Calculated properties

crystal; symmetry; system; theory; theoretical gap between filled and empty levels [eV]; net spin moment of the cell [μB]; largest spin moment on one atom [μB]
Cd3AsI3; Pm; Sn substitutional on As (Sn_As), 1 of 4 replaced; DD-r²SCANH; 0.925; 1; 0.202